Calculated properties

We ran revTPSS on monoclinic Mo3PtS2Se2Te4 (#8) and found that its electronic density of states near the Fermi level (within about 0.4 eV) is 0.367 states/eV per atom.